Crystal  Symmetry  Functional  in-plane (ab) hole effective mass [mₑ]
cesium silver fluoride Cs3Ag2F9  P-3m1  r²SCAN  6.3